[derived from diffusion Monte Carlo on cohesion (with LDA's fixed nodes) and from the RPA on formation and cohesion (on r2SCAN's orbitals)] trigonal Na6OTe2 in P-3m1: amount by which the random phase approximation underestimates the cohesive energy = 0.08 eV per atom